{"formula": "loss of one H atom from adsorbed CH3CH2OH to the Mo(110) surface, leaving CH3CHOH* and H*, at an oxygen precoverage of 10.7 atoms per nm²", "case": "in-plane cell area 1.12 nm²", "xc": "rev-vdW-DF2", "remark": "this method missed its lab check on clean surfaces' barriers; the layer has a lower arrangement that the search missed", "activation barrier from the adsorbed reactant [eV]": 1.20, "energy of the transition state less that on the clean surface, both relative to the gas [eV]": 0.31}
{"formula": "the reaction SiH2I2* → SiHI2* + H* on Ru/Si-terminated CsCl-type RuSi(110) precovered with 14.4 Si per nm²", "case": "0.97 nm² cell", "xc": "rev-vdW-DF2", "remark": "this method missed its lab check on clean surfaces' barriers; the surface itself rearranges", "activation barrier from the adsorbed reactant [eV]": 0.53, "reverse activation barrier from the separately adsorbed products [eV]": 1.12, "energy of the transition state relative to the gas-phase reactant [eV]": -0.02}
{"formula": "elementary step CFO* → CF* + O* on O-covered Ru(0001) with 9.8 preadsorbed O atoms per nm²", "case": "in-plane cell area 1.02 nm²", "xc": "rev-vdW-DF2", "remark": "this method missed its lab check on clean surfaces' barriers; the barrier may be too high, as the path starts above the reactants' lowest state; the layer rearranges into a higher form than its reference, and a lower one may exist", "activation barrier from the adsorbed reactant [eV]": 1.65, "reverse activation barrier from the separately adsorbed products [eV]": 1.56, "energy of the transition state less that on the clean surface, both relative to the gas [eV]": 1.08}
{"formula": "elementary step CH2F2* + * → CHF2* + H* on Rh(100)", "xc": "rev-vdW-DF2", "remark": "this method missed its lab check", "activation barrier from the adsorbed reactant [eV]": 0.53, "energy of the transition state relative to the gas-phase reactant [eV]": 0.31}